Simulation summary

compound; method; remark; ΔE_diss(0 K) [eV]
the gas-phase dissociation SiI2 → SiI + I; PBE0-D3(BJ)//ωB97X-D3(BJ); not checked against measurements; 2.88
gas-phase dissociation PCl2(OtBu) → PCl2 + OtBu; PBE0-D3(BJ)//ωB97X-D3(BJ); not checked against measurements; 3.49
the gas-phase dissociation Co(CO)2(NO)(PH3) → Co(CO)(NO)(PH3) + CO; PBE0-D3(BJ)//ωB97X-D3(BJ); not checked against measurements; 1.50
reaction GaH(NH2)2(g) → Ga(NH2)2(g) + H(g); PBE0-D3(BJ)//ωB97X-D3(BJ); not checked against measurements; 3.41
the gas-phase dissociation SiH2(OiPr) → SiH(OiPr) + H; PBE0-D3(BJ)//ωB97X-D3(BJ); not checked against measurements; 2.38
gas-phase dissociation GaMeEt → GaMe + C2H5; PBE0-D3(BJ)//ωB97X-D3(BJ); not checked against measurements; 1.23
reaction AsFCl2(g) → AsCl2(g) + F(g); PBE0-D3(BJ)//ωB97X-D3(BJ); not checked against measurements; 4.38
reaction SF3Br(g) → SF3(g) + Br(g); ωB97M-V//ωB97X-D3(BJ); not checked against measurements; 1.74